Simulation summary

Calculations on the (11-20) surface of Ru3CuAl2 (P-3m1) (6.3 Å film) with r²SCAN yield a density of states within about 0.2 eV of the Fermi level of 1.176 states/eV per atom.